Calculated properties

1. rhombohedral Zr2Co3Ni (space group R-3m): SevenNet-l3i5 (machine-learned potential) (remark: without LO-TO splitting) highest-frequency Γ mode without LO–TO splitting 308 cm-1
2. monoclinic Sr2Ti3O8 (space group C2/m): MACE-MPA-0 (machine-learned potential) (remark: without LO-TO splitting) highest-frequency Γ mode without LO–TO splitting 633 cm-1
3. trigonal RuAl4Ni5 (space group P3m1): PET-OMat-S (machine-learned potential) (remark: without LO-TO splitting) highest-frequency Γ mode without LO–TO splitting 362 cm-1
4. monoclinic ordered Mg0.25Cd0.25Zn0.5O (space group Pm), -1% biaxial strain in the (010) plane: PBEsol (remark: without LO-TO splitting) highest-frequency Γ mode without LO–TO splitting 592 cm-1
5. tetragonal Ba4SnCl10 (space group I4/m): PET-MAD-S 1.6 (machine-learned potential) (remark: without LO-TO splitting) highest-frequency Γ mode without LO–TO splitting 195 cm-1
6. rhombohedral BaOsF6 (space group R-3): PBEsol (remark: without LO-TO splitting) highest-frequency Γ mode without LO–TO splitting 615 cm-1
7. C15 UAl2: PET-OMat-S (machine-learned potential) (remark: without LO-TO splitting) highest-frequency Γ mode without LO–TO splitting 423 cm-1
8. tetragonal ordered Hf0.75Zr0.25O2 (space group P-4m2), -3% biaxial strain in the (110) plane: PBEsol (remark: without LO-TO splitting) highest-frequency Γ mode without LO–TO splitting 712 cm-1